Computed values

According to LDA+SOC, PtV (Pm-3m, no. 221) (constrained to the VRu lattice) has a magnetization M of 0.19 Bohr magnetons per atom.
According to DFT (PBEsol), Ag2CO3 (P21/m) (remark: without LO-TO splitting) has a highest Γ-point phonon frequency of 1500 cm^-1.
At the SOGGA level, LaCoSi (P4/nmm) shows a volume of 18.8 Å^3/atom.
At the AM05 level, Ru<sub>2</sub>VZr (P4/mmm, no. 123) shows an electronic density of states near the Fermi level (within about 0.4 eV) of 1.246 states/eV per atom, a spin polarization around the Fermi energy of 32.81 % and a largest atomic spin magnetic moment of 0.649 Bohr magnetons.
According to HSE06+D3(BJ), ZrS2 (R-3m) (-0.5% biaxial strain in the (0001) plane) has a theoretical direct gap E<sub>g</sub>,dir of 2.211 eV, an energy relative to the unstrained structure of 0.601 meV/atom and an average in-plane stress (tensile positive) of -0.903 GPa.
According to HISS, BaCuZn2 (R3m) has a volume of 24.4 Å^3/atom.
According to PET-OMat-S (machine-learned potential), Al<sub>4</sub>NP<sub>2</sub>As (R3m, no. 160) (constrained to the Ga<sub>4</sub>NP<sub>2</sub>As lattice) (remark: without LO-TO splitting) has a highest Γ-point phonon frequency of 656 cm^-1.
According to DFT (r2SCAN), SeO3 (Pnna) has a density ρ of 5.047 g/cm³, a mean NN distance of 1.784 Å, a lattice constant a of 4.713 Å, a cell parameter along the b axis of 4.533 Å, a c-axis lattice parameter of 7.821 Å and an avg. NN distance at the Se site (6 neighbors) of 1.817 Å. Experiment gives SeO3 (tetragonal, P-421c) a density of 3.44 g/cm³ (298 K).